compound  space group  functional  result
cubic cesium lithium tungstate  F-43m  r2SCAN meta-GGA  atomic volume 21.5 Å3/atom
hexagonal niobium diboride  -  r2SCAN meta-GGA  total magnetic moment per atom 0.00 Bohr magnetons per atom
rhombohedral SnAs2Se4  R-3m  r2SCAN meta-GGA  clamped-ion dielectric permittivity ε(∞) 32.02
orthorhombic Cs2MoSe4  Pnma  DD-r2SCANH with spin-orbit coupling  theoretical Eg 2.43 eV
cubic ordered Hf0.5Zr0.5Tc  Fm-3m  r2SCAN meta-GGA  formation enthalpy -0.45 eV atom⁻¹
BaMg2Pb2  P4/nmm  r2SCAN meta-GGA  solar absorptance of a flat surface 46 %; localised surface plasmon Q factor (−ε1/ε2) for 300 nm light 0.64; R(300 nm) 54 %; visible light transmittance of a film 10 nm thick 19 %; polarization contrast in reflectance at 300 nm 0 points
tetragonal AgAu  P4/nmm  DFT (PBEsol)  electrical resistivity of a square nanowire 8 nm wide at 300 K 10.3 micro-ohm cm
cubic LiRh2Si  Fm-3m  r2SCAN meta-GGA  atomic volume 11.8 Å3/atom
hexagonal Mg3Co(CN)3  P6_3/m  HSE06 hybrid DFT  theoretical Eg 1.04 eV
tetragonal CaRhBN  P4/nmm  PBEsol with the coupling to phonons  linear specific heat coefficient 3.13 mJ/(mol K²)
tetragonal ZrRuSi3  I4mm  r2SCAN meta-GGA  bulk modulus K 144 GPa
post-titanite CaGe2O5  -  r2SCAN, averaged at 300 K  direction-averaged hole mass 6.40 m_0